Simulation summary

crystal, space group, case, method, remark, result
ZrAs2O7, C2/c, -, DFT-r2SCAN, -, enthalpy of formation -2.0 eV per atom
monoclinic ordered PtI1.5Cl0.5, P21, -, DFT-r2SCAN, -, density 6.78 g/cm³; formation energy with respect to competing phases 16 meV/atom; energy of cohesion 3.02 eV per atom
orthorhombic SnIBr, Pnma, -, DFT-r2SCAN, -, volume 37 A^3/atom
orthorhombic V3AsN, Cmcm, compare: mixture, DFT (LDA), -, volume V calculated within the local density approximation (LDA) 11.29 A^3/atom; E_form calculated within the LDA -0.971 eV per atom; largest magnetic moment on any atom from DFT-LDA 0.00 μ_B
rhombohedral ThOI2, R3m, -, optB86b-vdW, -, exfoliation energy per unit area 18.2 meV Å⁻²
orthorhombic perovskite CsCaI3, -, -, DFT-HSE06, -, computed band-gap energy 5.1 eV
rhombohedral Zn3SbI3, R3m, -, r²SCAN+D4, -, magnetic moment per atom 0.0 μB per atom
monoclinic CoIrCl6, C2/c, -, DD-r²SCANH with spin-orbit coupling, -, computed band-gap energy 2.7 eV
trigonal LiTiTe2, P-3m1, -, r²SCAN+rVV10, -, enthalpy of formation -1.0 eV per atom
CsCl-type GdCu, -, -, DFT-r2SCAN, -, enthalpy of formation -0.2 eV per atom
trigonal ScZr2W6(0001) surface, P-3m1, "same orientation, cut at a different position", DFT-r2SCAN, -, work function 2.9 eV
orthorhombic HfBe(010) surface, Cmcm, -, DFT-r2SCAN, -, surface energy 1.8 J/m²
cubic Hf2TcPd, Fm-3m, -, r²SCAN+rVV10, -, volume 17 A^3/atom
orthorhombic Gd2Pt6Cu2B, Amm2, -, DFT-r2SCAN, the magnetic order is undecided, largest atomic magnetic moment 7.02 μ_B; magnetization 0.91 T; Fermi-level spin polarization magnitude 5 %; energy of the lowest non-ferromagnetic order relative to the ferromagnetic state 0.0 meV per magnetic atom
BeWN2, P63mc, -, DFT-r2SCAN, -, magnetic moment per atom 0.0 μB per atom
CeRu2OsB2, Cmmm, -, r²SCAN+rVV10, -, enthalpy of formation -0.5 eV per atom